{"formula": "TaMoPt4Si6", "sg": "Pm", "case": "neutral Si vacancy (site 1 of 6), 24-atom cell", "xc": "DFT (PBE)", "mean density of states in a window of roughly ±0.4 eV centred on E_F [states/eV per atom]": 0.369}
{"formula": "TaNbAsP", "sg": "Imm2, #44", "xc": "PET-MAD-S 1.6 (machine-learned potential)", "compression modulus [GPa]": 163}